Calculated properties

- Ni20Ti3B6 [Fm-3m]: r²SCAN (remark: metallic, and in good metals electrons carry most of the heat) electronic thermal conductivity by Wiedemann Franz at 300 K 16 W/(m K), bulk over shear modulus 2.46, longitudinal sound speed 6.86 km/s, transverse sound speed 3.53 km/s, mean sound speed 3.95 km/s, Debye temperature 550 K, minimum lattice thermal conductivity 1.7 W/(m K)
- Ru3Rh [P63/mmc]: r²SCAN (remark: metallic, and in good metals electrons carry most of the heat) electronic thermal conductivity by Wiedemann Franz at 300 K 81 W/(m K), bulk over shear modulus 1.83, longitudinal sound speed 6.74 km/s, transverse sound speed 3.79 km/s, mean sound speed 4.22 km/s, Debye temperature 527 K, minimum lattice thermal conductivity 1.4 W/(m K)
- MgZnSn [P63mc]: r²SCAN (remark: metallic, and in good metals electrons carry most of the heat) electronic thermal conductivity by Wiedemann Franz at 300 K 25 W/(m K), bulk over shear modulus 2.67, longitudinal sound speed 3.94 km/s, transverse sound speed 1.97 km/s, mean sound speed 2.21 km/s, Debye temperature 238 K, minimum lattice thermal conductivity 0.57 W/(m K)
- PtFe5 [Cmmm]: r²SCAN (remark: metallic, and in good metals electrons carry most of the heat) electronic thermal conductivity by Wiedemann Franz at 300 K (PBEsol) 180 W/(m K), bulk over shear modulus 2.74, longitudinal sound speed 5.22 km/s, transverse sound speed 2.59 km/s, mean sound speed 2.90 km/s, Debye temperature 372 K, minimum lattice thermal conductivity 1.1 W/(m K)